Compound	System	Functional	Remark	Result
Si₂H₆ adsorbed on chlorinated m-HfO₂(1̄11) (2.3 nm⁻² terminal Cl, 6.9 nm⁻² bridging Cl)	coverage 0.76 per nm², intact	ωB97M-V//r²SCAN+rVV10	not checked against measurements	adsorption energy (negative if bound) -0.37 eV
monoclinic gallium(III) oxide	Mg replacing Ga complexed with a Ga vacancy defect, on the Ga site with 4 O neighbours at a mean 1.84 Å and the Ga site with 6 O neighbours at a mean 2.00 Å, net spin 2 μB at charge -2 and 1 μB at charge -3, in a metastable form at charge -3	DD-r²SCAN + one-dimensional multiphonon theory with HSE06 coupling	the pair isn't bound at some charges; its two charges lie on unlike sites; such values missed their lab check badly, and real capture can be far faster	direct multiphonon capture cross-section at 300 K (electron capture at charge -2) 5.3e-20 cm²